DFT results

The neutral boron interstitial in Al3 Au1 Ca3 Ge2 (space group P31m) (27-atom supercell, elemental reference states) was studied in PBEsol, where its E_f equals 2.19 eV.
Fe1 O6 Pb2 Ta1(100) (space group I4/m) (t_film = 11.2 Å) was studied in r²SCAN (remark: not the ground state), where its maximum site-projected spin moment equals 3.916 μ_B.
Within HSE06, a gold atom occupying an aluminum lattice site (12-fold site) in epsilon-Fe5Al8 (sublattice concentration 1/16) (remark: doubtful) is found to have a total spin moment per cell of 20.38 μ_B.
Within BLYP, Co1 Pd1 Sn2(10-10) (space group P-3m1) (t_film = 3.4 Å) is found to have a total magnetic moment per atom of 0.28 μB per atom.
Within MACE-MPA-0 (machine-learned potential), Bi4 O4 S1 Te1 (space group Cmmm) is found to have a G_Hill of 20.61 GPa, a Young's modulus E in the Hill approximation of 57.34 GPa, an ω_max(Γ) of the simulation cell of 478.5 cm⁻¹, a mixing energy relative to Bi2O2S and Bi2O2Te in the Pnnm structure of 27.38 meV per atom, a Poisson's ratio (Voigt–Reuss–Hill average) of 0.391 and a polycrystalline longitudinal elastic wave velocity vl of 3.546 km/s.
ordered Mg0.5Cd0.5S(010) (space group Cm) (t_film = 4.1 Å) was studied in HSE06, where its E_vac − E_CBM equals 3.21 eV.
Within vdW-DF2, Al substituting for Ga (4-fold site) in ScIr2Ga7 (space group Fmmm) (1 in 21) is found to have an electronic density of states near the Fermi level (within about 0.4 eV) of 0.427 states/eV per atom.
Within HSEsol, Ta4Mn6NiAu (space group P-3m1) is found to have an electronic density of states near the Fermi level (within about 0.4 eV) of 0.542 states/eV per atom and a mixing energy relative to Ta2Mn3Au and Ta2Mn3Ni in the P63/mmc structure of 6.666 meV per atom.
Within PBEsol, orthorhombic Ti3Sn(110) (t_film = 5.0 Å) is found to have an electronic density of states near the Fermi level (within about 0.2 eV) of 2.015 states/eV per atom.
Within LDA, a neutral vacant molybdenum site (next to 4 S and 2 Te) in Mo3 Re1 S7 Te1 (space group Pm) (supercell size: 24 atoms) is found to have an electronic density of states near the Fermi level (within about 0.4 eV) of 0.545 states/eV per atom, a total spin moment per cell of 0.000 μ_B and a maximum site-projected spin moment of 0.002 μ_B.
Within HSE06, Pb5 S2 Se1 Te2(010) (space group Imm2) (t_film = 6.2 Å) is found to have a ⟨dNN⟩ of 2.819 Å, a film thickness measured between the outermost atomic centers of 3.641 Å and a minimum nearest-neighbour distance of 2.653 Å.
Cu2 O4 Si1 Zn1(010) (space group C2/m) (t_film = 7.0 Å) was studied in PBEsol, where its IP equals 4.89 eV.
A silicon atom occupying an antimony lattice site (next to 6 Te) in S3 Sb4 Se1 Te2 (space group Cm) (sublattice concentration 1/12) was studied in r²SCAN+D3(BJ), where its substitutional energy equals 0.62 eV.
Within PBEsol, a neutral Se-on-Sb antisite in a sheet of Bi4Sb2SeTe8 (30-atom cell, from the pure elements) (remark: doubtful) is found to have an E_f of 1.10 eV.
Within rVV10, a sheet of TaSe2 (space group R-3m) (2 layers) is found to have an energy of cleavage of 0.47 J m⁻².
Within r²SCAN+D3(BJ)-ATM, a zirconium atom occupying a scandium lattice site in Na1 P2 S6 Sc1 (space group Fdd2) (sublattice concentration 1/4) is found to have a theoretical max. energy gap near EF of 2.173 eV and a theoretical energy gap between occupied and unoccupied states of 0.602 eV.
La1 Pd2 Rh1 Sn3 Y2(010) (space group Amm2) (t_film = 6.5 Å) was studied in PBEsol, where its electronic density of states near the Fermi level (within about 0.2 eV) equals 0.691 states/eV per atom.
Lu1 O2 Sc1(11-20) (space group R-3m) (t_film = 3.5 Å) was studied in MS-B86bl (remark: doubtful: it includes the strain energy of another functional's geometry), where its surface formation energy equals 0.94 J m⁻².
Within OFR2, a hafnium atom occupying a titanium lattice site (11-fold site) in As1 Ti2 (space group P31m) (sublattice concentration 1/18) is found to have an electronic density of states near the Fermi level (within about 0.4 eV) of 0.964 states/eV per atom.
Within HSE06, Ca1 P4(010) (space group P2_1/c) (t_film = 10.3 Å) is found to have an E_vac − E_CBM of 3.42 eV.
Within PBEsol, VW3Se8 (space group Pmm2) is found to have an electronic density of states near the Fermi level (within about 0.4 eV) of 0.316 states/eV per atom.
Within PBEsol, Co2 Fe3 Ge1 Mn6 (space group Cmmm) is found to have a density of 8.493 g/cc, a ⟨dNN⟩ of 2.417 Å, a cell length a of 3.975 Å, a unit-cell edge length b of 11.95 Å, a unit-cell edge length c of 5.661 Å and a mean separation ⟨d⟩ between cobalt and its 8 closest neighbors of 2.421 Å.
A neutral iridium self-interstitial in Ba1 Ga2 Ir1 (space group P6_3/mmc) (supercell size: 32 atoms) was studied in PBEsol, where its electronic density of states near the Fermi level (within about 0.4 eV) equals 0.595 states/eV per atom.
Within MACE-MPA-0 (machine-learned potential), the (11-20) surface of GaAlAs2 (space group P-3m1) (5.6 Å film) (remark: doubtful: the cell's symmetry or starting geometry may have kept it from a lower structure) is found to have a surface formation energy of 0.39 J m⁻².
GeSe2 (space group Fdd2) was studied in WC (remark: doubtful: it includes the strain energy of another functional's geometry), where its formation energy from the elements equals -0.18 eV atom⁻¹. Measurements on GeSe2 (phase not stated) find a formation enthalpy of -0.322 eV/atom (single crystal, 298.15 K, mean of two discrepant calorimetric methods, uncertainty 12 kJ/mol, fluorine combustion).
Within r²SCAN, a nitrogen atom occupying a carbon lattice site (3-fold site) in ZnC4H4O4 (space group C2) (sublattice concentration 1/16) is found to have a theoretical energy gap between occupied and unoccupied states of 1.948 eV.
Ca1 Mg1 P2 Sr1 (space group Cmc2_1) was studied in PET-OMAD-S (machine-learned potential), where its lowest optical-branch frequency at the BZ center (negative for an imaginary mode) equals 89.84 cm⁻¹.
ordered Cs0.25Rb0.75Au(11-20) (space group R-3m) (t_film = 11.5 Å) was studied in optPBE-vdW, where its IP equals 3.90 eV.
Within HSE06, Mn1 Pt2 Zr1(100) (space group I4/mmm) (t_film = 6.0 Å) is found to have a total magnetic moment per atom of 1.11 μB per atom.
Within HSE06, As1 B2 P1 (space group P-4m2) is found to have a theoretical band gap of 1.80 eV.
In1 K1 S1(001) (space group Cmcm) (t_film = 12.0 Å) was studied in LDA (remark: doubtful: it includes the strain energy of another functional's geometry), where its surface formation energy equals 0.31 J m⁻².
Within PBEsol, a neutral vacant magnesium site (site 1 of 3) in Mg3 S7 Zn4 (space group Cm) (supercell size: 42 atoms) (remark: doubtful: the moment doesn't fit the electron count, so bands are partly filled on this k-mesh) is found to have a total spin moment per cell of 1.243 μ_B and a maximum site-projected spin moment of 0.175 μ_B.